At the DD-RSH-CAM level, tantalum on the hafnium site in monoclinic HfGaF5 (C2/c) (sublattice concentration 1/4) (remark: doubtful) shows a calculated widest gap near the Fermi level of 5.994 eV. At the PET-OMat-S (machine-learned potential) level, a neutral zinc vacancy in trigonal Ca3Ag2Zn2P4 (P-3m1) (supercell size: 33 atoms, reference: pure elements) shows a formation energy of 1.09 eV. At the vdW-DF3-opt2 level, tetragonal Ca3Pd2 (P4/mbm) shows a density of states within about 0.4 eV of the Fermi level of 0.450 states/eV per atom. At the DFT-HSE06 level, Sn2O3 (R-3) shows an onset of strong absorption (10 per μm) of 3.717 eV, a reflectance at 589 nm of 13.52 %, a refractive index at 589 nm of 2.163, an extinction coefficient at 589 nm of 0.000, a refractive index at 193 nm of 1.775 and an extinction coefficient at 193 nm of 0.810.